| Formula | Case | Method | Remark | O K-edge XANES onset shift (same atom, with defect minus without) [eV] | E_centroid(with defect) − E_centroid(without defect) for the same atom's O K-edge absorption [eV] |
|---|---|---|---|---|---|
| a-InGaZnO4 (cooling rate 270 K/ps) | O atom (of a hydroxyl; neighbours Zn at 2.08 Å (which has 4 O), In at 2.22 Å (6 O), In at 2.25 Å (6 O); H at 0.971 Å; 0.97 Å from the defect) at interstitial H (charge +1; as a hydroxyl; nearest metals In at 2.7 Å, Zn at 2.8 Å, In at 2.8 Å, In at 3.1 Å and In at 3.1 Å) | r2SCAN with half a core hole | such values missed their lab check; a learned potential made the glass; includes a lasting rearrangement of the glass | 2.51 | 1.81 |